[G0W0@HSE06 with spin-orbit coupling] Na2TlBi (space group Pmmn, orthorhombic): inversion energy by G0W0 (negative if inverted) = 1.18 eV, margin of the class by G0W0 = 1.18 eV
[G0W0@HSE06 with spin-orbit coupling] CaZn2As2 (space group P-3m1): inversion energy by G0W0 (negative if inverted) = 1.58 eV, margin of the class by G0W0 = 1.58 eV
[G0W0@HSE06 with spin-orbit coupling] PtSiSb (space group Pbca, orthorhombic): inversion energy by G0W0 (negative if inverted) = 0.61 eV, margin of the class by G0W0 = 0.61 eV
[G0W0@HSE06 with spin-orbit coupling] In2BiP (space group I-42d, tetragonal): inversion energy by G0W0 (negative if inverted) = -0.57 eV, margin of the class by G0W0 = 0.18 eV
[G0W0@HSE06 with spin-orbit coupling] CaZnSn (space group P63/mmc): inversion energy by G0W0 (negative if inverted) = 0.46 eV, margin of the class by G0W0 = 0.46 eV
[G0W0@HSE06 with spin-orbit coupling] tetragonal InTe (space group I4/mcm): inversion energy by G0W0 (negative if inverted) = 1.73 eV, margin of the class by G0W0 = 1.73 eV
[G0W0@HSE06 with spin-orbit coupling] Ga2Te5 (space group I4/m, tetragonal): inversion energy by G0W0 (negative if inverted) = 2.14 eV, margin of the class by G0W0 = 2.14 eV
[G0W0@HSE06 with spin-orbit coupling] Ba3Bi2O6 (space group I4/mmm, tetragonal): inversion energy by G0W0 (negative if inverted) = 1.98 eV, margin of the class by G0W0 = 1.98 eV